formula	space group	system	method	remark	result
gas-phase ion-pair formation e⁻ + HiPr-amd → (CH3)2CHNHC(CH3)NC(CH3)2⁺ + H⁻ + e⁻	-	parent molecule: N,N'-diisopropylacetamidine	PBE0-D3(BJ)//ωB97X-D3(BJ)	not checked against measurements	0 K thermochemical threshold energy 7.73 eV
a-InGaZnO₄ at a low density of 5.24 g/cm³	-	O atom (bonded to 1 In, 2 Ga and 1 Zn at 1.87 to 2.37 Å), pristine, quenched model 6	DFT (r2SCAN)	such values missed their lab check; a learned potential made the glass; the sign means little, as η is near 1	electric quadrupole coupling constant C_Q of the O-17 nucleus 2.71 MHz; asymmetry parameter η of the electric field gradient tensor 0.97
non-crystalline In–Ga–Zn oxide with [In]:[Ga]:[Zn] = 2:1:1	-	O atom (bonded to 1 In, 1 Ga and 1 Zn; 4.00 Å from the defect) at interstitial H (charge -1; as a hydroxyl; nearest metals Ga at 2.4 Å, In at 2.5 Å, In at 2.6 Å, Zn at 2.7 Å and In at 3.0 Å)	HSE06 on r2SCAN geometries	such values missed their lab check; a learned potential made the glass; it may ionize in a larger cell; metals trap two of the electrons, and in HSE06 such forms are almost never as stable as charge +1; the sign means little, as η is near 1	electric quadrupole coupling constant C_Q of the O-17 nucleus -4.83 MHz
fluorinated monoclinic HfO₂(001), with 7.6 bridging F per nm², after adsorbing 1.9 HF per nm²	-	surface unit cell of 1.05 nm²	r2SCAN+rVV10	from a provisional projection; the starting surface has a lower form	baseline mean ICOHP per surviving O–Hf back bond, prior to modification, surface O that goes on to bond 1 added H -7.29 eV; back-bond strength as mean ICOHP after modification, intact O–Hf bonds of surface O bonded to 1 added H -4.91 eV
fluorine adatom on a single layer of GaTe in vacuum, with no substrate	-	-	rev-vdW-DF2	the same atoms are lower as another defect; not checked against measurements	formation energy of the neutral defect relative to gas-phase F₂ -1.59 eV
pristine β-Ga₂O₃(010)	-	reaction Ga* + 3 Hhfac(g) → Ga vacancy holding 3 H + Ga(hfac)3(g) at a top Ga atom (originally bonded to 3 O), surface unit cell of 1.37 nm²	HSE06-D3(BJ)//r2SCAN+rVV10	r2SCAN+rVV10 missed its lab check on which materials etch; the surface is metastable, as it has a lower form	overall ΔE per removed atom -4.06 eV
electron-attachment-induced CF₃ loss from gas-phase CF₃CF₂CHF₂ giving CHF₂CF₂⁻	-	parent molecule: 1,1,1,2,2,3,3-heptafluoropropane	B2GP-PLYP-D3(BJ)//ωB97X-D3(BJ)	not checked against measurements	0 K thermochemical threshold energy 2.33 eV
clean Cu(111)	-	reaction [C2H5O]* + MoCl5 → Cl* + [C2H5O]MoCl4* at a full inhibitor layer of ethanol (bound by EtOH → C2H5O* + ½ H2; 4.7 per nm²), 1.48 nm² supercell, gas pressure 10 Pa	transition-state theory on optB88-vdW//r2SCAN+rVV10	not checked against measurements; no saddle was found; the product can fall back, so it assumes a further step that takes 1 s; the products lie above the transition state; with estimated vibrations	log₁₀ of the net reaction rate per surface site (s⁻¹) at 250 °C, side reactions ignored 4.0; log₁₀ of the net reaction rate per surface site (s⁻¹) at 400 °C, side reactions ignored 3.6; log₁₀ of the net reaction rate per surface site (s⁻¹) at 550 °C, side reactions ignored 2.7
gas-phase dissociation MoOCl(OiPr)⁻ → MoOCl⁻ + OiPr	-	-	ωB97M-V//ωB97X-D3(BJ)	not checked against measurements; a ground state's spin is unsure	reaction energy for dissociation at 0 K 4.25 eV
gas-phase dissociative ionization e⁻ + CH2Ph → Ph + CH2⁺ + 2 e⁻	-	parent molecule: benzyl radical	PBE0-D3(BJ)//ωB97X-D3(BJ)	not checked against measurements	0 K thermochemical threshold energy 15.74 eV
[ScF₄(H₂O)₂]- (solvent: water)	-	octahedrally coordinated, singlet spin state	B3LYP-D4/C-PCM with no outer waters	-	highest normal-mode frequency (harmonic) 3840 cm^-1
cubic Si	Fd-3m	In_Si at the (111) CTB, charge state -1	HSE06 on r2SCAN geometries (VASP)	not checked against measurements	segregation energy at the site closest to the fault plane (negative = bound) -0.069 eV
sphalerite-type AlN with Sc occupying 33.3% of the cation sublattice	-	cell and ions relaxed to zero stress, single Al₃₂Sc₁₆N₄₈ SQS cell	r2SCAN+rVV10	not checked against measurements	relative energy (wurtzite phase = 0) 103.6 meV per formula unit
H atom elimination from MgH(OH) upon gas-phase electron capture to leave the Mg(OH)⁻ anion	-	-	PBE0-D3(BJ)//ωB97X-D3(BJ)	not checked against measurements	0 K thermochemical threshold energy 1.68 eV
otherwise uncovered silicon (001) surface with 2×1 periodicity	-	reaction H* + H* → H2(g) (recombinative desorption) at the two atoms of one dimer (Si-H and Ge-H), surface cell area 2.36 nm²	transition-state theory on rev-vdW-DF2//r2SCAN+rVV10	r2SCAN+rVV10 missed its lab check on barriers; a higher saddle may lie on the way; other bonds change too; the surface rearranged as it relaxed	log10 of the rate constant in s⁻¹ at 400 °C 0.4; log10 of the rate constant in s⁻¹ at 600 °C 3.4; log10 of the rate constant in s⁻¹ at 800 °C 5.3; log10 of the rate constant in s⁻¹ at 1000 °C 6.6
MoCl₄ on Mo(110) with 5.3 preadsorbed Cl atoms per nm²	-	1.12 nm² surface supercell	rev-vdW-DF2	the layer rearranges into a higher form than its reference, and a lower one may exist; it may split as it lands	shortest Mo(adsorbate)–Mo(surface) bond length 2.30 angstrom; d(Cl_ads–Mo_surf), shortest 2.51 angstrom; largest Mo-Cl bond length inside the adsorbate 2.45 angstrom
HfO₂/SiO₂/Si(110)	-	O atom (bonded to 2 Si at 1.62 to 1.65 Å with an angle of 138°; 3.3 Å from the defect's centre; 0.7 Å into the amorphous SiO2 from the Si/SiO2 interface at the channel's upper face) at a Si dangling bond (backed by three Si, a centre of the Pb family) (charge +1; 1.1 Å into the Si from the Si/SiO2 interface at the channel's upper face) in a stack	r2SCAN ΔSCF on HSE06 geometries	atoms' shifts narrowly missed their lab check; one small model of the interface	O 1s BE shift vs. the same atom without the defect 0.29 eV
gaseous GaH(OH)2	-	name: hydridodihydroxogallium	ωB97X-D3(BJ)	-	center–ligand internuclear distance R(Ga–H) 1.544 angstrom; center–ligand internuclear distance R(Ga–O) 1.788 angstrom; narrowest H–Ga–O angle 122 degrees; widest H–Ga–O angle 126 degrees; O–Ga–O angle 113 degrees
cubic RuAl	Pm-3m	H substituting for Ru in an off-center position	DFT (r2SCAN)	-	relaxation volume in a 216-site supercell -0.5 Å^3; nearest defect atom–Ru distance 1.64 angstrom; off-centre displacement of the H defect atom from its site 1.30 angstrom; Bader charge of the H defect atom -0.46 e
I substituting for one Si atom at a depth of 1.4 Å in Si-terminated NiSi₂(111)	-	-	rev-vdW-DF2	metastable, as the impurity lies over 1 eV lower away from the site	height of I relative to the top atomic plane of the clean surface -1.21 angstrom; I displacement from the ideal lattice site 0.23 angstrom; shortest I–Ni distance 2.44 angstrom; shortest I–Si distance 2.89 angstrom; Bader effective charge of I -0.04 e; largest shift in a host atom's position 0.41 angstrom
cubic Ta	Im-3m	(112)[-1-11] shear loading, all other σij = 0	DFT (r2SCAN)	past the first instability in r2SCAN	strain normal to the shear plane at 17.5% shear strain 0.9 %; strain normal to the shear plane at 19.1% shear strain 1.0 %; strain normal to the shear plane at 21% shear strain 1.2 %; strain normal to the shear plane at 24.5% shear strain 1.5 %
amorphous indium zinc oxide with an atomic In:Zn ratio of 1:3	-	Zn atom (with a share of the trapped electrons; neighbours O at 1.96, 2.00 and 2.15 Å; nearest metal Zn at 2.60 Å; 1.76 Å from the defect) at an O vacancy holding one H (charge -1; as H on metal; the missing O was bonded to 1 In and 3 Zn; nearest metals Zn at 1.5 Å, Zn at 1.8 Å, In at 2.0 Å, Zn at 2.5 Å and Zn at 3.1 Å)	LAK on r2SCAN geometries	such values missed their lab check; a learned potential made the glass; it may ionize in a larger cell; metals trap two of the electrons, and in HSE06 such forms are almost never as stable as charge +1	zinc-67 quadrupolar coupling C_Q 16.4 MHz; asymmetry parameter η of the electric field gradient tensor 0.66
Σ3 (55-1)/(117)[1-10] asymmetric tilt GB in B1-TiC	-	-	DFT (r2SCAN)	not checked against measurements	work of separation, W_sep 3.69 J m-2
free-standing ZrO₂ slab (parent phase: tetragonal P42/nmc, orientation: (101), cation layers: 3)	-	indexed in a 3.6 × 3.6 × 5.2 Å basis, double-sided H₂O adsorption, 4 per side per 45 Å² cell	r2SCAN+rVV10	not checked against measurements	cation Bader charge averaged over cation layer 1 on both sides (layer 1 = outermost) 2.69 e; cation Bader charge averaged over cation layer 2 on both sides (layer 1 = outermost) 2.69 e
OSG (SiCOH) with two methyl groups per three Si atoms (modeled as Si₂₇C₁₈O₄₅H₅₄)	-	one CO2 molecule	PBE0-D3(BJ) on r2SCAN+rVV10 geometries	not checked against measurements; the glass is a bond-switching model	solution energy E_sol at the lowest-energy site (gas-phase reference, negative = bound, median over 5 simulation cells) -0.30 eV
first transition state in the aqueous cleavage of the Si-Si bond of Si(SiH3)(OH)F-SiH3 (a cluster model of silicon) by water	-	3 further explicit waters, in pure water, associative path; at this point: Si-O forms and 2 H transfers	ωB97M-V/SMD//B3LYP-D4	-	WBI of the Si–Si bond to the leaving group 0.91; intrinsic atomic orbital partial charge on the central silicon atom 1.15 e; charge of the departing Si atom in the intrinsic atomic orbital basis 0.30 e; Wiberg index of the developing Si···O bond 0.49
gas-phase dissociative electron attachment e⁻ + AlHMe → AlMe + H⁻	-	-	PBE0-D3(BJ)//ωB97X-D3(BJ)	not checked against measurements	0 K thermochemical threshold energy 1.42 eV
clean W(110)	-	reaction HfCpCl3 → Hf(C5H5)Cl2* + Cl* (HfCpCl3 = trichloro(cyclopentadienyl)hafnium) at a full inhibitor layer of bis(dimethylamino)dimethylsilane (bound by SiMe2(NMe2)2 → SiC4H12N* + C2H6N*; 1.3 per nm²), 1.48 nm² surface unit cell	r2SCAN+rVV10	-	transition-state Hf–Cl distance (reacting atoms) 3.22 angstrom; transition-state Cl–W distance (reacting atoms) 2.72 angstrom
gaseous PtOF	-	name: fluorooxoplatinum	PBE0-D3(BJ)//ωB97X-D3(BJ)	the doublet is spin-contaminated, so the true gap may differ much; a ground state's spin is unsure	doublet–quartet electronic energy gap (ED − EQ) 0.05 eV
sublimation 1/2 Hf2(C6H18N4Si)2(NMe2)4(s) → HfC10H30N6Si(g) (C6H18N4Si has SMILES CN(C)[Si]([N-2])(N(C)C)N(C)C)	-	molecular crystal in the P21/c structure, primitive cell of 2 formula units	r2SCAN+rVV10//rev-vdW-DF2	the same calculation in rev-vdW-DF2 missed its lab check on differences between like compounds	sublimation energy excluding zero-point and thermal contributions 318.4 kJ mol⁻¹; sublimation enthalpy ΔH_sub at 298 K 314.3 kJ mol⁻¹
PF₃/Rh(111)	-	-	detailed balance with unit sticking on optB88-vdW//rev-vdW-DF2	the same calculation in rev-vdW-DF2 missed its lab check on binding energies	log10 k_des(200 °C) in s⁻¹ -1.8; log10 k_des(300 °C) in s⁻¹ 1.4; log10 k_des(400 °C) in s⁻¹ 3.6
gaseous RhCl3	-	-	ωB97M-V//PBE0-D3(BJ)	a ground state's spin is unsure	relative energy of the triplet state (singlet = 0) 3.2 kJ mol⁻¹; energy of the quintet relative to the singlet 36.2 kJ/mol